Simulation summary

Ba2OI2 (Ibam) by r2SCAN+rVV10 with independent particles and HSE06's gap -> electronic contribution to the relative permittivity at the independent-particle level 3.72, constringence 28.4, variation of the optical absorption onset with polarisation 0.29 eV, photovoltaic efficiency limit for an absorber thickness of 500 nm 0.0 %, optical absorption coefficient α at 589 nm 0.00 per μm
cadmium indium gallium selenide CdInGaSe4 (I-4) by r2SCAN+rVV10 -> ρ 5.44 g cm⁻³, decomposition energy ΔEd (compound minus competing phases) 6 meV/atom, cohesive energy of the solid 3.26 eV/atom
BiMoO4(IO3) (P3) by the Bethe-Salpeter equation (on r2SCAN's bands) -> S1 exciton binding energy (BSE) 1.076 eV, energy of the first bright exciton relative to the lowest singlet exciton 138 meV, total oscillator strength density of the lowest-lying bright exciton 0.27 per nm³, f_osc (first bright exciton, optimal polarization) 0.4 per nm³, singlet–triplet energy gap ΔEST 479.3 meV
beta-B2O3 (Cmc21) by r2SCAN -> optical dielectric constant calculated with r2SCAN 2.89
vanadium aluminum germanide V6AlGe (Pm-3) by r2SCAN -> average volume per atom 13.5 A^3/atom
calcium iridium germanide Ca2Ir2Ge (Immm) by r2SCAN+rVV10, from the optical spectrum -> Drude plasma energy ħω_p 4.43 eV
Sr4Sb2O (I4mm) by r2SCANh -> calculated direct gap Eg^dir 1.90 eV, ρ 4.73 g cm⁻³
LiCd2SbI2 (I-4m2) by r2SCAN+rVV10, with polar phonons by Feynman's polaron -> phonon-renormalised electron mass (Fröhlich polaron) 0.197 m₀
SrRh2GeSi (I4mm) by PBEsol -> heat of formation -0.89 eV/atom
TlMnF3 (Pm-3m) by r2SCAN -> net magnetic moment μ 0.00 Bohr magnetons per atom
TaSeF3 (Cmc21) by HSE06 -> calculated direct gap Eg^dir 2.94 eV
ZnC4O4 (C2/m) by r2SCAN -> ρ 3.01 g cm⁻³, decomposition energy ΔEd (compound minus competing phases) 403 meV/atom, cohesive energy of the solid 5.51 eV/atom
magnesium platinum tin germanide Mg3Pt3Sn2Ge (Imm2) by r2SCAN -> heat of formation -0.69 eV/atom
LiScS2 (R-3m) by r2SCAN -> calculated band gap 1.88 eV
AgSeF5 (P4) by r2SCAN -> me* 1.20 m₀
RbSeO2F (Cc) by at 0 K, r2SCAN -> largest clamped electro-optic coefficient 11.89 pm/V, constant-strain EO figure of merit n³r in the most favorable direction 54.0 pm/V, highest ratio of constant-strain n³r to relative permittivity along the field 6.71 pm/V
yttrium magnesium telluride Y2MgTe4 (P2/m) by HSE06 -> calculated band gap 1.18 eV
potassium strontium phosphide KSrP (P4/nmm) by r2SCAN+rVV10 -> average volume per atom 35.3 A^3/atom
Mg2AuGa3 (R-3m) by r2SCAN -> net magnetic moment μ 0.00 Bohr magnetons per atom
Os2Be7Si2B (R3m) by PBEsol -> electrical resistivity of a square nanowire 8 nm wide at 300 K 76.5 μΩ·cm
bismuth uranium oxide Bi2UO6 (P-3m1) by HSE06 -> calculated band gap 2.65 eV
Mg-Au-Al compound MgAuAl (F-43m) by PBE -> average volume per atom 20.3 A^3/atom
K2Pb2S3 (I213) by r2SCAN, harmonic -> softest optical mode frequency at the Γ point (r2SCAN, negative for an unstable mode) 35 cm⁻¹, maximum Γ-point phonon frequency ω_max (r²SCAN, no non-analytic term correction) 292 cm⁻¹, ω_min at cell-doubling q-points (r2SCAN, negative if imaginary) 15 cm⁻¹, softest unstable phonon frequency calculated with the r2SCAN functional (negative, or 0 if there is none) 0 cm⁻¹, upper limit of the r2SCAN phonon spectrum 316 cm⁻¹, average phonon frequency (r2SCAN) 127 cm⁻¹
Sr4GeP4 (P-43n) by r2SCAN+rVV10 -> net magnetic moment μ 0.00 Bohr magnetons per atom
K2LiAlH3F3 (R-3m) by HSE06 -> calculated direct gap Eg^dir 4.93 eV
Li-Mo-Cr-Al compound LiMoCrAl5 (P4/mmm), spin-unpolarized by r2SCAN -> ρ 4.27 g cm⁻³, cohesive energy of the solid 3.74 eV/atom, electronic density of states at the Fermi level N(EF) 0.101 per eV per atom
lithium zinc selenide Li2ZnSe2 (R3m) by r2SCAN -> heat of formation -1.18 eV/atom
silver gallium selenide AgGaSe2 (P-4m2) by HSE06 -> calculated band gap 0.89 eV; vs experiment: AgGaSe2 (chalcopyrite, I-42d): band gap 1.8 eV (298 K)
Ti2CdC MAX phase by r2SCAN+rVV10 -> width of the energy window where the principal components of Re ε differ in sign 0.00 eV, C* 7, L* value 71, a* value 6, CIE b* -3, minimum plasma energy over polarizations 1.98 eV
Cs2RbSbO3 (P213) by r2SCAN -> calculated band gap 3.32 eV
cesium chromium hydride CsCrH3 (I4/mcm) by r2SCAN+rVV10 -> splitting between the top two valence bands at the VBM 0.36 eV, smallest vertical gap to the next band up among states near the conduction band edge 0.00 eV, smallest energy separation to the next band among states near the valence band maximum 0.00 eV
cesium thallium rhodium fluoride Cs2TlRhF6 (Fm-3m) by r2SCAN -> heat of formation -2.42 eV/atom